First-principles data

We ran scalar-relativistic ωB97M-V on an isolated pair of neutral Lu and Hg atoms (lowest electronic state found, relative to the separate atoms) (remark: not checked against measurements) and found that its E_int at R = 2.8 Å is -0.173 eV. We ran scalar-relativistic ωB97M-V on the rhenium–osmium neutral-atom pair in isolation (lowest potential curve found, separated-atom asymptote set to zero) (remark: not checked against measurements) and found that its E_int at R = 1 Å is 284.7 eV.